Simulation summary

formula; space group; functional; atomic volume [Å³/atom]
TiVW intermetallic; #107; SCAN+rVV10; 15.0